Computed values

In5Te2SeS2 (space group C2/m); HSE06; average DOS within approximately ±0.4 eV of the Fermi level 0.344 states/eV per atom
Ag2NiGaF8 (010) (space group Cmmm), thickness t = 11.1 Å; PBEsol+DMFT; long-time d-shell moment in the paramagnet (maximum over sites) 1.902 μ_B; maximum instantaneous local moment of a d shell 1.928 μ_B
B2 PdCu, lead atom occupying a palladium lattice site (PbPd), 1 in every 16 substituted; r2SCAN; cell parameter a 2.998 Å; average of the 8 shortest interatomic distances from the doping site 2.686 Å; volume change per atom 1.815 %
Ti3IrO (space group Cmcm), Pb substituting for Ir, 1 in 6; TASK; average DOS within approximately ±0.4 eV of the Fermi level 0.629 states/eV per atom
Ta4InSe4S4 (001) (space group F-43m), thickness t = 10.4 Å; TM; average DOS within approximately ±0.2 eV of the Fermi level 0.332 states/eV per atom
Cr2Rh (space group Fd-3m), Co substituting for Rh, 1 in 8; r2SCAN; average DOS within approximately ±0.4 eV of the Fermi level 0.817 states/eV per atom
In5AlP6 (space group Pmm2); HSE06; computed largest gap near E_F 1.745 eV; computed E_LUMO − E_HOMO 1.745 eV
Mn3BeSe4 (space group P-43m); HSE06 (remark: not the ground state); computed VBM–CBM gap 2.19 eV
La3ScN2O3 (space group Cm); PBEsol (remark: doubtful: the cell and its end members may not have kept one structure); mixing enthalpy with respect to C2/m La4N2O3 and C2/m Sc4N2O3 59.11 meV atom⁻¹
SrAuSn2 (001) (space group Cmcm), thickness t = 4.6 Å; PBEsol (remark: doubtful); average DOS within approximately ±0.2 eV of the Fermi level 0.953 states/eV per atom
Mo2SiGe3 (space group Cm), (010) surface, 6.5 Å film; MACE-MPA-0 (machine-learned potential); surface energy σ 1.97 J/m^2
Li2Nb2Se3S (11-20) (space group P3m1), thickness t = 6.9 Å; HISS (remark: doubtful: it includes the strain energy of another functional's geometry); surface energy σ 1.32 J/m^2
BaBi2O4 (space group R-3m); SevenNet-0+D3(BJ) (machine-learned potential); C44 1.05 GPa; ν_VRH 0.441
NpIr2Si2 (space group Cmme); MS-B86bl (remark: not the ground state); average DOS within approximately ±0.4 eV of the Fermi level 1.231 states/eV per atom; spin polarization P close to the Fermi level 62.14 %; highest spin moment of any atom 3.429 μ_B
MgCu2In, slab model of the (110) surface, film thickness ~11 Å; PBEsol; work function Φ 4.22 eV
Ni4Zn (10-11) (space group R-3m), thickness t = 8.6 Å; r2SCAN; average DOS within approximately ±0.2 eV of the Fermi level 0.918 states/eV per atom; spin polarization P close to the Fermi level -59.98 %; highest spin moment of any atom 0.915 μ_B